According to RPBE, S substituted for Ti at the (113) twin boundary in TiSi2 (C54 structure) (1.4 solutes/nm², a < b < c setting) (remark: not checked against measurements) has a ΔE_seg, most stable site, referenced to the like site in bulk TiSi2 (negative for binding) of -2.07 eV.